Calculated properties

Crystal	System	Functional	Remark	Isotropic part of the ¹¹⁵In hyperfine tensor [MHz]	¹¹⁵In hyperfine interaction along the principal axis of weakest coupling [MHz]	Intermediate-magnitude principal value of the ¹¹⁵In hyperfine tensor [MHz]	A$_{max}$(¹¹⁵In) (hyperfine principal value of largest magnitude) [MHz]
amorphous InGaZnO4 of low density (5.53 g/cm³)	In atom (neighbours O at 2.06, 2.08, 2.10, 2.21 and 2.40 Å; nearest metal Ga at 3.00 Å; 4.39 Å from the defect) at an O vacancy holding one H (charge 0; as H on metal; the missing O was bonded to 2 In and 1 Ga; nearest metals In at 1.9 Å, Ga at 2.0 Å, In at 2.2 Å, Zn at 3.9 Å and Zn at 3.9 Å)	HSE06 on r2SCAN geometries	not checked against measurements; a learned potential made the glass; this method's Ga and In couplings were 30 to 70% too small in two measured radicals; the isotropic part lacks core polarization; this form is never the stable one in HSE06	98.0	97.0	98.0	100